rhombohedral Ba-Mg-In compound Ba₂Mg₁₆In (R3m, No. 160)
functional: DFT-r2SCAN
ΔE_f: -0.10 eV per atom